Computed values

We ran HSE on ZnAl2GeN4 (space group I-42m) and found that its calculated least direct gap is 4.20 eV and its calculated band gap with spin-orbit coupling is 4.19 eV.
When a (-211)-oriented surface of barium bismuth vanadium oxide (BaBi6V4O20) (space group P-1) is calculated with r²SCAN (remark: perhaps lowered by a distortion), the surface energy is 0.5 J/m².
We ran r2SCAN, for the best-conducting or the mean polarisation on calcium lanthanum hydride (Ca3LaH8) (space group Pm-3m) (wavelength: 633, thickness: 10) and found that its energy of the lowest plasmon for the best-conducting or the mean polarisation is 1.41 eV.
When spinel MgRh2O4 (space group Fd-3m) is calculated with r²SCAN, the density is 6.26 g/cm³, the energy above competing phases is -8 meV/atom and the cohesive energy is 4.92 eV/atom.
We ran DD-r2SCANH with spin-orbit coupling on BaInAlTe4 (space group I222) and found that its calculated band gap is 1.9 eV.
We ran HSE06, with r2SCAN's spin-orbit correction on half-Heusler TiPtGe (space group F-43m) and found that its calculated band gap in the cell is 1.51 eV.
When tin selenide (Sn3Se4) (space group R-3m) is calculated with r2SCAN+rVV10, the shear modulus is 14 GPa and the Young's modulus is 38 GPa.
When Gd(C6H4O3N)(SO4)·2H2O (space group P-1) is calculated with r2SCAN+rVV10, the density is 2.57 g/cm³, the energy above competing phases is 99 meV/atom and the cohesive energy is 5.06 eV/atom.